{"formula": "α-cristobalite SiO2(101) with 4.9 single silanols per nm²", "case": "etch step (*NH)SiF3 + HCl(g) → *NH2 + SiClF3(g) (HCl breaking the last Si-N back bond), 1.63 nm² cell", "xc": "r2SCAN+rVV10", "remark": "the reference surface relaxed to a lower form", "highest occupied orbital energy of the initial slab on the absolute vacuum scale [eV]": -7.88, "lowest unoccupied orbital energy of the initial slab on the absolute vacuum scale [eV]": -1.61, "E_HOMO of the reacted slab (E_vac = 0, any gas product removed) [eV]": -7.45, "lowest unoccupied energy level of the slab relative to vacuum after the reaction step and removal of any gaseous product [eV]": -1.41}